amorphous Ga2O3, Ga atom (with a share of the trapped electrons; neighbours O at 1.86, 1.90 and 1.98 Å; nearest metal Ga at 2.40 Å; 2.73 Å from the defect) at interstitial H (charge -1; as a hydroxyl; nearest metals Ga at 2.5 Å, Ga at 2.5 Å, Ga at 2.6 Å, Ga at 2.7 Å and Ga at 2.7 Å)
functional: r2SCAN meta-GGA
remark: a learned potential made the glass; metals trap two of the electrons, and in HSE06 such forms are almost never as stable as charge +1; includes a lasting rearrangement of the glass
additional s electron count in the atom's sphere compared with its defect-free value: 0.12